Calculated properties

Task: estimate the DFT (LDA) result for a sheet of SnGeSe2 (Pmc21) (2 layers).
Answer: calculated band gap 0.71 eV